Simulation summary

Calculations on the lanthanum aluminum selenide La3AlSe6 (Cmc2_1, no. 36) with r2SCAN+rVV10 yield an elastic stiffness C11 of 94.2 GPa, an elastic stiffness C12 of 35.5 GPa, an elastic stiffness C13 of 39.4 GPa, an elastic stiffness C22 of 82.0 GPa, an elastic stiffness C23 of 31.7 GPa and an elastic stiffness C33 of 96.7 GPa.
Calculations on YPdAuZn intermetallic (R3m, no. 160) with r2SCAN yield a calculated E_gap of 0.00 eV.
With r2SCAN, we obtain for NpAc3P2N8 (P-3m1, no. 164) a B/G ratio of 3.76, a P-wave velocity VP of 4.84 km s⁻¹, a S-wave velocity VS of 2.14 km s⁻¹, a mean sound velocity vm of 2.42 km s⁻¹, a Debye temperature (ΘD) of 294 K and a minimal lattice thermal conductivity (k_min) of 0.85 W/m·K.
Calculations on the barium hafnium sulfide Ba2HfS4 (I4/mmm, no. 139) with r2SCAN+rVV10 yield a bulk modulus K of 64 GPa.
With r2SCAN, we obtain for the zirconium titanium germanide ZrTi2Ge (Cmcm, no. 63) a calculated E_gap of 0.00 eV.
With r2SCAN+rVV10, we obtain for La4SnBi2Se (P2/m) a modulus of rigidity of 30.9 GPa, a tensile modulus of 78.0 GPa, a ν of 0.26, a mass density of 7.12 g/cm³, a bulk modulus B of 55.0 GPa and an AU of 1.6.
With r2SCAN, we obtain for WAl5 intermetallic (R-3c, no. 167) an orbital-resolved DOS at EF for W 5d (eV⁻¹ per W atom) of 0.45 and an orbital-resolved DOS at EF for Al 3p (eV⁻¹ per Al atom) of 0.14.
With r2SCAN, we obtain for Mn3Fe intermetallic (Immm, no. 71) an electronic density of states at the Fermi level N(EF) of 0.76 per eV per atom.
With r2SCAN, we obtain for the scandium iron boride ScFe4B4 (P2_1/m, no. 11) an EFG Vzz (Sc) of 1.82 ×10²¹ V/m², a ηQ(Sc) of 0.90, an unsigned quadrupole coupling constant (QCC) of Sc of 9.68 MHz and a position of the highest-frequency peak in the scandium NQR spectrum of 1.89 MHz.
Calculations on WRuPt4 intermetallic (C2/m, no. 12) with r2SCAN yield a μ0M of 0.10 T and a P(EF) of 28 %.
With r2SCAN, we obtain for NdPtIn intermetallic (P-62m, no. 189) a formation energy per atom of -1.09 eV per atom.
Calculations on NiCu4Zn4 intermetallic (I4/mmm, no. 139) with r2SCAN (remark: metallic, and in good metals electrons carry most of the heat) yield a B/G ratio of 3.29, a P-wave velocity VP of 4.81 km s⁻¹, a S-wave velocity VS of 2.23 km s⁻¹, a mean sound velocity vm of 2.52 km s⁻¹, a Debye temperature (ΘD) of 326 K and a minimal lattice thermal conductivity (k_min) of 0.98 W/m·K.